{"compound": "tin dibromide", "space_group": "Pnma", "system": "neutral bromine vacancy (V_Br) (2-fold site), Sn-rich limit, 24-atom supercell", "method": "BEEF-vdW", "remark": "doubtful: it includes the strain energy of another functional's geometry", "formation energy [eV]": 1.2}
{"compound": "copper(I) dicyanamide", "space_group": "Cmcm", "system": "substitutional aluminum on the carbon site (Al_C), site fraction 1/12", "method": "rVV10", "total magnetization of the cell [μB]": 1, "maximum spin magnetic moment on a single atom [μB]": 0.221}
{"compound": "ramsdellite titanium(IV) oxide", "system": "substitutional antimony on the titanium site (Sb_Ti), 6.25% Sb doping", "method": "r2SCAN meta-GGA", "length of lattice vector a [Å]": 9.475, "lattice parameter b [Å]": 2.976, "unit-cell edge length c [Å]": 4.890, "average distance from the dopant site to its 6 nearest neighbors [Å]": 1.993, "atomic volume change ΔΩ/Ω0 [%]": 1.372}
{"compound": "AuGeP2", "space_group": "I-42d", "system": "(110) surface, 7.8 Å film", "method": "r2SCAN+SOC", "computed VBM–CBM gap [eV]": 0.2}
{"compound": "Ni8Nb", "system": "(100)-cut slab, t_film ≈ 11 Å, surface ∥ parent {110}_cubic", "method": "HSE06 hybrid DFT", "net magnetic moment μ [μB per atom]": 0.5}
{"compound": "MgAuAg3", "space_group": "Cmcm", "system": "(001) surface, 8.1 Å film", "method": "MACE-MPA-0 (machine-learned potential)", "surface formation energy [J/m²]": 0.9}
{"compound": "SnCs2Br3ClI2", "space_group": "Fmm2", "method": "SCAN+rVV10", "effective mass of electrons [m₀]": 0.42}
{"compound": "Rh2LaP2(100) surface", "space_group": "I4/mmm", "system": "slab thickness = 4.1 Å", "method": "optB88-vdW", "density of states within about 0.2 eV of the Fermi energy [states/eV per atom]": 0.971}
{"compound": "Cd4SeS3", "space_group": "Amm2", "method": "r2SCAN meta-GGA", "bulk modulus B [GPa]": 59}
{"compound": "Sc4CS3", "space_group": "I4/mmm", "system": "(100) surface, 7.6 Å film", "method": "HSE06 hybrid DFT", "remark": "doubtful: it includes the strain energy of another functional's geometry", "surface formation energy [J/m²]": 0.6}
{"compound": "4Hb-tantalum(IV) selenide", "system": "substitutional tin on the selenium site (Sn_Se) (site 2 of 2), site fraction 1/24", "method": "HSE06+D3(BJ)", "density of states within about 0.4 eV of the Fermi energy [states/eV per atom]": 0.389}
{"compound": "Hf2S3Te", "system": "neutral Te-on-S antisite (site 3 of 3) in a sheet, 36-atom cell", "method": "DFT (PBEsol)", "computed HOMO-LUMO energy gap ΔEHL [eV]": 0.000}